Relaxed structures from a DFT study of Er on Ga's site in Ga7AlAs8 (F-43m)

They can include metastable forms and reference structures, such as a clean host or a free molecule. Learned potentials proposed many of the starting structures, and made any amorphous part.

A periodic cell (Al4As32ErGa27), relaxed in r2SCAN with forces of up to 0.12 eV/Å left:
64
Lattice="0 11.3396 0 -11.3396 0 0 0 0 11.3396" pbc="T T T"
Al -0.007 5.663 0.002
Al -5.677 11.334 0.002
Er -0.079 11.261 0.076
As -7.082 1.427 1.41
As -9.913 4.258 1.409
As -4.272 4.28 1.42
As -7.061 7.068 1.419
As -1.412 7.099 1.408
As -4.242 9.928 1.407
As -1.553 1.587 1.547
As -9.751 9.788 1.548
Ga -5.669 2.838 2.832
Ga -8.503 5.671 2.832
Ga -2.832 5.688 2.828
Ga -5.653 8.507 2.827
Ga -8.451 0.015 2.878
Ga -2.879 0.019 2.872
Ga -11.325 2.887 2.876
Ga -11.319 8.463 2.873
As -7.086 4.255 4.247
As -1.413 9.928 4.237
As -9.928 1.411 4.259
As -4.287 1.419 4.282
As -1.423 4.28 4.267
As -9.92 7.053 4.283
As -4.26 7.081 4.255
As -7.06 9.915 4.267
Ga -2.833 8.507 5.648
Ga -8.503 2.838 5.659
Ga -2.835 2.838 5.664
Al -5.675 5.665 5.671
Ga -0.003 5.656 5.681
Ga -8.502 8.504 5.665
Ga -5.683 11.337 5.68
Al -0.006 11.333 5.672
As -7.079 1.429 7.075
As -1.413 1.427 7.077
As -9.912 4.261 7.076
As -4.25 4.255 7.081
As -7.085 7.089 7.081
As -1.425 7.068 7.057
As -9.913 9.926 7.078
As -4.271 9.915 7.057
Ga -2.881 0.015 8.448
Ga -11.325 8.457 8.447
Ga -8.483 0.017 8.479
Ga -5.663 2.838 8.499
Ga -11.324 2.856 8.48
Ga -8.502 5.677 8.499
Ga -2.836 5.67 8.499
Ga -5.669 8.504 8.498
As -1.551 9.788 9.748
As -4.263 1.41 9.925
As -9.862 1.478 9.858
As -7.08 4.26 9.908
As -1.414 4.257 9.909
As -9.93 7.076 9.925
As -4.287 7.053 9.916
As -7.083 9.926 9.908
Ga -8.484 2.856 11.319
Ga -2.883 2.888 11.32
Ga -5.684 5.656 11.337
Ga -8.453 8.458 11.319
Ga -2.876 8.462 11.315

A periodic cell (Al4As32ErGa27), relaxed in r2SCAN:
64
Lattice="0 11.3396 0 -11.3396 0 0 0 0 11.3396" pbc="T T T"
As -1.545 1.294 1.25
As -9.839 4.329 1.339
As -7.078 1.427 1.404
As -4.248 4.256 1.414
As -7.073 7.103 1.404
As -1.411 7.096 1.407
As -9.917 9.922 1.413
As -4.275 9.896 1.407
Ga -5.666 2.838 2.83
Ga -8.476 5.701 2.818
Ga -2.876 5.731 2.826
Ga -11.336 8.506 2.832
Ga -5.67 8.497 2.83
Ga -8.446 11.301 2.82
Ga -2.872 11.304 2.811
Er -0.045 2.761 2.898
As -4.243 1.423 4.246
As -7.077 4.265 4.241
As -1.407 9.938 4.239
As -9.914 7.092 4.25
As -4.278 7.11 4.262
As -7.056 9.901 4.252
As -9.757 1.271 4.395
As -1.538 4.412 4.37
Ga -5.658 0.005 5.664
Ga -8.449 2.85 5.704
Ga -2.87 2.857 5.704
Ga -11.332 5.723 5.713
Al -5.671 5.67 5.673
Ga -8.5 8.51 5.669
Ga -2.828 8.52 5.655
Al -11.319 11.295 5.712
As -7.059 1.418 7.104
As -1.407 1.427 7.072
As -9.916 4.256 7.086
As -4.275 4.261 7.11
As -7.082 7.093 7.084
As -1.421 7.12 7.105
As -9.914 9.892 7.116
As -4.246 9.925 7.081
Ga -8.5 0.002 8.499
Ga -2.828 0.011 8.488
Ga -11.336 2.837 8.501
Ga -5.67 2.838 8.509
Ga -8.502 5.682 8.502
Ga -2.83 5.675 8.5
Ga -11.328 8.492 8.515
Ga -5.665 8.509 8.499
As -9.915 1.42 9.917
As -4.279 1.405 9.896
As -7.073 4.264 9.904
As -1.41 4.261 9.913
As -9.923 7.087 9.922
As -4.252 7.088 9.919
As -7.083 9.925 9.915
As -1.421 9.902 9.887
Ga -2.881 2.844 11.274
Ga -8.475 2.851 11.307
Al -11.327 5.683 11.326
Ga -5.666 5.672 11.335
Ga -8.502 8.507 11.326
Ga -2.831 8.507 11.332
Ga -11.331 11.295 11.284
Al -5.672 11.335 11.338

A periodic cell (Al8As64ErGa55), relaxed in r2SCAN:
128
Lattice="-11.3396 0 11.3396 0 11.3396 11.3396 -11.3396 11.3396 0" pbc="T T T"
Ga -5.669 5.67 -0.001
As -1.538 1.294 1.295
As -4.254 4.252 1.419
As -7.086 7.086 1.415
As -9.92 9.918 1.416
Ga -8.504 5.669 2.833
Ga -2.878 5.714 2.841
As -4.256 1.418 4.253
As -7.086 4.257 4.254
As -9.918 7.088 4.255
As -4.28 7.111 4.257
As -12.755 9.922 4.252
As -7.065 9.898 4.252
As -1.548 4.383 4.384
As -9.79 12.626 4.382
Ga -2.877 2.841 5.713
Ga -11.337 5.669 5.669
Al -5.672 5.67 5.672
Ga -0.005 5.712 5.713
Ga -14.171 8.503 5.667
Ga -8.504 8.504 5.676
Al -11.331 11.306 5.703
Ga -5.669 11.338 5.67
Ga -8.462 14.172 5.709
As -7.088 1.418 7.085
As -9.919 4.253 7.089
As -4.279 4.254 7.112
As -12.756 7.085 7.085
As -7.085 7.085 7.085
As -1.42 7.112 7.112
As -15.589 9.923 7.086
As -9.926 9.902 7.107
As -4.254 9.923 7.088
As -12.755 12.757 7.085
As -7.064 12.755 7.111
As -9.922 15.593 7.091
Ga -14.171 5.668 8.505
Ga -8.504 5.674 8.504
Ga -2.837 5.669 8.508
Ga -17.009 8.506 8.503
Ga -11.342 8.503 8.506
Ga -5.673 8.504 8.505
Ga -14.171 11.342 8.505
Ga -8.504 11.333 8.505
Ga -2.836 11.34 8.503
Ga -17.008 14.167 8.508
Ga -11.341 14.174 8.508
As -9.922 1.415 9.918
As -12.755 4.252 9.924
As -7.067 4.253 9.902
As -15.591 7.087 9.922
As -9.924 7.106 9.904
As -4.254 7.088 9.923
As -18.423 9.924 9.922
As -12.756 9.924 9.924
As -7.085 9.924 9.924
As -1.418 9.9 9.9
As -15.589 12.755 9.925
As -9.919 12.755 9.921
As -4.277 12.754 9.901
As -12.757 15.596 9.922
As -7.088 15.594 9.923
As -9.921 18.425 9.924
Al -11.332 5.705 11.304
Ga -14.172 8.504 11.341
Ga -8.504 8.506 11.335
Ga -2.837 8.503 11.341
Al -17.003 11.338 11.337
Ga -11.336 11.339 11.34
Al -5.671 11.336 11.339
Ga -0.004 11.3 11.301
Ga -19.803 14.172 11.301
Ga -14.172 14.176 11.338
Ga -8.504 14.175 11.341
Ga -2.873 14.168 11.3
Ga -17.007 17.008 11.339
Al -11.339 17.01 11.338
As -9.787 4.387 12.621
As -12.755 7.085 12.757
As -7.066 7.108 12.755
As -15.588 9.925 12.753
As -9.919 9.921 12.757
As -4.276 9.9 12.757
As -18.418 12.753 12.753
As -12.754 12.757 12.756
As -7.084 12.754 12.751
As -15.591 15.593 12.756
As -9.922 15.596 12.754
As -12.756 18.426 12.752
Ga -17.005 8.507 14.165
Ga -11.343 8.508 14.175
Ga -19.803 11.301 14.175
Ga -14.172 11.338 14.174
Ga -8.505 11.344 14.173
Ga -2.873 11.3 14.169
Er -22.669 14.178 14.18
Ga -17.006 14.173 14.175
Ga -11.335 14.177 14.173
Ga -5.676 14.175 14.174
Ga -19.803 17.048 14.175
Ga -14.172 17.012 14.173
Ga -17.008 19.842 14.181
Ga -11.34 19.841 14.174
As -9.923 7.091 15.593
As -12.758 9.924 15.595
As -7.09 9.924 15.591
As -15.591 12.753 15.595
As -9.925 12.756 15.594
As -18.419 15.594 15.594
As -12.756 15.593 15.592
As -15.59 18.424 15.594
Ga -14.176 8.508 17.009
Al -11.34 11.34 17.009
Ga -5.671 11.339 17.009
Ga -14.173 14.175 17.011
Ga -8.505 14.175 17.006
Al -17.005 17.01 17.01
Ga -19.842 19.846 17.012
As -9.921 9.926 18.422
As -12.757 12.754 18.425
As -15.588 15.596 18.424
As -18.422 18.426 18.424
Ga -17.004 14.184 19.843
Ga -11.342 14.174 19.841
Ga -19.842 17.013 19.844
Ga -22.669 19.847 19.844
Ga -19.842 22.676 19.841
Ga -19.841 19.843 22.675

A periodic cell (Al4As32ErGa27), relaxed in HSE06 with forces of up to 0.15 eV/Å left:
64
Lattice="0 11.3396 0 -11.3396 0 0 0 0 11.3396" pbc="T T T"
As -1.562 1.276 1.24
As -9.82 4.355 1.315
As -7.077 1.421 1.406
As -4.247 4.258 1.409
As -7.07 7.106 1.405
As -1.411 7.093 1.408
As -9.915 9.926 1.408
As -4.284 9.893 1.404
Ga -5.665 2.84 2.828
Ga -8.469 5.706 2.821
Ga -2.881 5.732 2.827
Ga -11.335 8.51 2.828
Ga -5.67 8.495 2.833
Ga -8.445 11.297 2.825
Ga -2.879 11.294 2.811
Er -0.039 2.767 2.897
As -4.242 1.425 4.243
As -7.077 4.262 4.247
As -9.915 7.096 4.248
As -1.407 9.937 4.244
As -4.277 7.112 4.264
As -7.053 9.901 4.253
As -9.746 1.251 4.418
As -1.558 4.426 4.39
Ga -5.656 0.006 5.661
Ga -8.446 2.844 5.712
Ga -2.878 2.857 5.711
Ga -11.333 5.728 5.713
Al -5.672 5.672 5.673
Ga -8.497 8.509 5.667
Ga -2.829 8.52 5.659
Al -11.318 11.286 5.722
As -7.054 1.414 7.105
As -1.407 1.425 7.071
As -9.916 4.26 7.083
As -4.282 4.264 7.114
As -7.082 7.091 7.084
As -1.421 7.12 7.104
As -9.912 9.887 7.12
As -4.246 9.929 7.08
Ga -8.497 0.001 8.498
Ga -2.828 0.01 8.489
Ga -11.335 2.839 8.499
Ga -5.672 2.836 8.51
Ga -8.501 5.679 8.503
Ga -2.832 5.677 8.499
Ga -11.333 8.492 8.514
Ga -5.664 8.509 8.498
As -9.914 1.419 9.913
As -4.279 1.405 9.894
As -7.069 4.263 9.904
As -1.413 4.261 9.913
As -9.921 7.092 9.915
As -4.249 7.091 9.918
As -7.082 9.924 9.916
As -1.421 9.901 9.887
Ga -8.47 2.848 11.303
Ga -2.882 2.84 11.273
Al -11.329 5.691 11.316
Ga -5.666 5.675 11.334
Ga -8.502 8.505 11.327
Ga -2.831 8.508 11.333
Ga -11.334 11.294 11.28
Al -5.672 11.335 11.335

A periodic cell (Al4As32ErGa27), relaxed in DD-RSH-CAM with forces of up to 0.17 eV/Å left:
64
Lattice="0 11.3396 0 -11.3396 0 0 0 0 11.3396" pbc="T T T"
As -1.562 1.276 1.236
As -9.828 4.355 1.315
As -7.074 1.421 1.403
As -4.247 4.258 1.409
As -7.071 7.105 1.404
As -1.408 7.093 1.404
As -9.915 9.926 1.409
As -4.285 9.895 1.401
Ga -5.664 2.84 2.828
Ga -8.471 5.705 2.821
Ga -2.881 5.733 2.825
Ga -11.334 8.51 2.829
Ga -5.671 8.494 2.833
Ga -8.444 11.296 2.823
Ga -2.878 11.296 2.811
Er -0.041 2.762 2.901
As -4.241 1.425 4.243
As -7.074 4.265 4.248
As -9.914 7.096 4.247
As -1.404 9.94 4.245
As -4.28 7.109 4.268
As -7.053 9.901 4.253
As -9.745 1.245 4.424
As -1.557 4.43 4.39
Ga -5.655 0.006 5.661
Ga -8.445 2.846 5.712
Ga -2.877 2.857 5.709
Ga -11.331 5.729 5.714
Al -5.673 5.671 5.673
Ga -8.498 8.509 5.666
Ga -2.829 8.521 5.658
Al -11.32 11.284 5.724
As -7.053 1.414 7.105
As -1.404 1.424 7.068
As -9.916 4.26 7.083
As -4.283 4.267 7.111
As -7.08 7.089 7.081
As -1.422 7.121 7.104
As -9.913 9.889 7.119
As -4.246 9.929 7.08
Ga -8.498 0.002 8.498
Ga -2.827 0.01 8.488
Ga -11.334 2.838 8.499
Ga -5.672 2.836 8.511
Ga -8.501 5.679 8.503
Ga -2.832 5.678 8.499
Ga -11.333 8.491 8.515
Ga -5.663 8.509 8.499
As -9.913 1.42 9.913
As -4.282 1.401 9.897
As -7.07 4.264 9.904
As -1.409 4.265 9.914
As -9.923 7.089 9.918
As -4.25 7.09 9.918
As -7.08 9.927 9.918
As -1.421 9.901 9.886
Ga -8.472 2.848 11.303
Ga -2.883 2.843 11.272
Al -11.331 5.691 11.317
Ga -5.666 5.674 11.334
Ga -8.502 8.506 11.327
Ga -2.831 8.508 11.332
Ga -11.332 11.293 11.279
Al -5.673 11.335 11.336
